Task: estimate the DFT (r2SCAN) result for O4SbSc in I-4m2, tetragonal.
Answer: mass density 4.80 g/cc, E_hull (compound itself excluded from the hull) 46 meV atom⁻¹ and cohesive energy 5.50 eV/atom

Task: estimate the r2SCAN+rVV10 result for Pt2Se4Zr in I41/a, tetragonal.
Answer: mass density 9.17 g/cc and cohesive energy 4.96 eV/atom